compound; symmetry; observed; theory; result
LaOF; Pnma; LaOF (phase not stated): density 6.02 g/cm³; r2SCAN; "ρ 6.50 g/cm3; cohesive energy (E_coh) 6.67 eV atom⁻¹"
orthorhombic K2TiP2; Ibam; -; r2SCAN; net spin moment 0.0 μ_B/atom
Pd2PtGa; P4/mbm; -; r2SCAN; cell volume per atom 15 Å3/atom
orthorhombic Sr6Fe2O9; Cmmm; -; r2SCAN+U; net spin moment 0.0 μ_B/atom
tetragonal CsAuF3; I4/mmm; -; r2SCAN; "ρ 6.25 g/cm3; energy relative to the most stable decomposition products 40 meV/atom; cohesive energy (E_coh) 3.26 eV atom⁻¹"
RbBeAs; C2/m; -; r2SCAN+rVV10; bulk elastic modulus 28 GPa
tetragonal CeNCl; P4/nmm; -; r2SCAN; ΔEf -2.2 eV atom⁻¹
tetragonal CrAsO4; I41md; -; PBE+U; "largest atomic magnetic moment 2.36 μ_B; net magnetization 0.00 T; energy by which FM order is favored over the best competing order -8 meV per magnetic atom"
orthorhombic La2AgO4; Cmce; -; r2SCAN; ΔEf -2.7 eV atom⁻¹
tetragonal Lu2MoO6; I41/acd; -; r2SCAN; theoretical direct gap Eg^dir 2.52 eV
orthorhombic YWN3; P212121; -; r2SCAN; "ρ 8.66 g/cm3; energy relative to the most stable decomposition products 21 meV/atom; cohesive energy (E_coh) 6.48 eV atom⁻¹"
BeCoSiO4; I212121; -; r2SCAN+U; "ρ 3.98 g/cm3; energy relative to the most stable decomposition products 73 meV/atom"